Computed values

interstitial O near the Si(110)/SiO₂ interface, interface 1, 0.3 Å deep in Si, 3 bonded Si neighbours when charged +2, 2 when charged 0 by HISS (remark: one site in one model; one charge is only metastable; its depth differs with its charge; the same calculation in HSE06 missed its lab check) => Fermi energy relative to the Si VBM at which charge states +2 and 0 are equally stable -0.54 eV, Fermi energy relative to the Si VBM at which charge states +1 and 0 are equally stable -1.33 eV
an N vacancy near the interface of Si3N4 on Si(001), 0.2 Å into the amorphous Si3N4 from interface 2, at a site bonded to 3 Si by hybrid DFT (HSE06) (remark: one site in one model; one charge is only metastable; a nearby site is lower; a lower state of another sort isn't counted; this method missed its lab check) => Fermi energy relative to the Si VBM at which charge states +2 and +1 are equally stable -0.01 eV, E_CBM(Si) − ε(+2/+1) 1.13 eV, defect level (+2/+1) above EV of a-Si₃N₄ 1.43 eV, EC − Et (+2/+1, a-Si₃N₄) 3.01 eV
near-interface N-Si2 dangling bond in the Si₄O₅N₂/Si(001) system, 3.7 angstroms inside the Si₄O₅N₂ (amorphous) from interface 2 by TASK (remark: one site in one model; one charge is only metastable; the same calculation in HSE06 missed its lab check) => Fermi energy relative to the Si VBM at which charge states 0 and -1 are equally stable -0.59 eV
an O vacancy near the interface of Hf0.5Zr0.5O2/SiO2 on Si(001), 3.7 Å into the amorphous Hf0.5Zr0.5O2 from interface 3, the second interface of SiO2 with Hf0.5Zr0.5O2, at a site bonded to 2 Hf + 1 Zr by hybrid DFT (HSE06) (remark: one site in one model; a metastable level; not converged with the cell's size; a lower structure may be missing; this method missed its lab check) => Fermi energy relative to the Si VBM at which charge states +2 and +1 are equally stable 0.70 eV, E_CBM(Si) − ε(+2/+1) 0.42 eV, defect level (+2/+1) above EV of a-Hf₀.₅Zr₀.₅O₂ 3.94 eV, EC − Et (+2/+1, a-Hf₀.₅Zr₀.₅O₂) 1.37 eV, defect level (+2/+1) above EV of a-SiO₂ 4.56 eV, EC − Et (+2/+1, a-SiO₂) 2.91 eV